Calculations on the (110) surface of K2PdF4 (C2/m) (15.0 Å film) with DFT-HSE06 yield an average nearest-neighbour interatomic distance of 2.159 Å, a slab thickness between the outermost nuclei of 13.90 Å and a shortest interatomic distance of 1.952 Å.